DFT results

Calculations on Na2BaGe4 in I-42m with DFT-HSE06 yield a calculated band-gap energy of 1.4 eV.
Calculations on tetragonal Sr₃PbTe₄ in P4/mmm with r2SCAN+rVV10 yield a calculated band-gap energy of 1.7 eV.
With DFT-r2SCAN, we obtain for GdCuAs2 in P4/nmm a calculated band-gap energy of 0.0 eV.
With DFT-PBE, we obtain for cubic TlPd₃O₄ in Fm-3m a calculated band-gap energy of 1.1 eV.